DFT results

In5GaSb6 (Pm) / GGA-PBEsol / formation energy from the elements -0.07 eV/atom
chalcopyrite CdSnAs2 (I-42d) / GGA-PBE (remark: doubtful: it includes the strain energy of another functional's geometry) / formation energy from the elements -0.13 eV/atom; vs measured: formation enthalpy -60.7 kJ/mol
ordered W0.5Mo0.5Te2 (Pmma) / rev-vdW-DF2 / formation energy from the elements -0.16 eV/atom
PdTa2S3Se3 (Cm) / PBE+D3(BJ) / formation energy from the elements -0.81 eV/atom
BiSbSe3 (R3m), sheet, 1 layer / PBE+D3(BJ) / formation energy from the elements -0.26 eV/atom
HfMoN2O2 (C2/m) / GGA-PBEsol / formation energy from the elements -1.69 eV/atom
Sb2Te3 (R-3m), nanosheet, 1 layer / r²SCAN (remark: doubtful: it includes the strain energy of another functional's geometry) / formation energy from the elements -0.11 eV/atom
ordered Ta0.5Nb0.5P (Pc) / WC (remark: doubtful: it includes the strain energy of another functional's geometry) / formation energy from the elements -1.06 eV/atom
ordered In0.5Ga0.5Te0.25Se0.75 (Fmm2) / GGA-PBEsol / formation energy from the elements -0.41 eV/atom
TaVNbN3 (P3) / PET-OMat-S (machine-learned potential) / formation energy from the elements -1.07 eV/atom
ordered Cd0.5Mg0.5Te (I-42d) / GGA-PBEsol / formation energy from the elements -0.60 eV/atom
Ta4Co8AlAg3 (I4/mmm) / GGA-PBE / formation energy from the elements -0.01 eV/atom
NbW4 (Fmmm) / MACE-MPA-0 (machine-learned potential) / formation energy from the elements -0.04 eV/atom
SiGe (C2/c) / r²SCAN+rVV10 (remark: doubtful: it includes the strain energy of another functional's geometry) / formation energy from the elements 0.17 eV/atom
Mo2Pt3Au3 (P4mm) / PET-MAD-S 1.6 (machine-learned potential) / formation energy from the elements 0.24 eV/atom
TaCrAlC (P-3m1) / r²SCAN / formation energy from the elements -0.29 eV/atom
MgAl4 (R-3m) / PET-MAD-S 1.6 (machine-learned potential) / formation energy from the elements 0.03 eV/atom
IrNiSi2 (Pmm2) / GGA-PBE / formation energy from the elements -0.50 eV/atom
Zn3S2Se (R3) / SevenNet-0 (machine-learned potential) / formation energy from the elements -0.77 eV/atom
Rh2O3 (R-3c) / WC / formation energy from the elements -0.81 eV/atom; vs measured: Rh2O3 (phase not stated): formation enthalpy -383 kJ/mol (298 K)
GaAlNP (P2221) / GGA-PBEsol (remark: doubtful: it includes the strain energy of another functional's geometry) / formation energy from the elements -0.51 eV/atom
HfRhGe (P-62m) / MACE-MPA-0 (machine-learned potential) / formation energy from the elements -0.90 eV/atom
PdRu3 (Imm2) / GGA-PBEsol / formation energy from the elements 0.17 eV/atom
ordered Ga0.5Al0.5N (P3m1) / PET-OMat-S (machine-learned potential) / formation energy from the elements -0.98 eV/atom